Calculated properties

compound; space group; method; mean atomic volume [Å3/atom]
Hf6Ga3Ge6SiTe2; I-4m2; r2SCAN+rVV10; 18.5
Cs4MgGa2As4; I222; HSE06+D3; 29.8
Hf2Zr7InC8Sb; P3m1; r2SCAN meta-GGA; 14.7
Tl2Rh2O7; Fd-3m; SCAN; 11.8